Computed values

With DFT-PBEsol, we obtain for MnRhNiAl (Pmmm) a cell volume per atom of 13 Å³ per atom.
With CHGNet 0.3.0 (machine-learned potential), we obtain for MnGaCu2Se4 (Ama2, no. 40) (remark: not the ground state) a cell volume per atom of 23 Å³ per atom.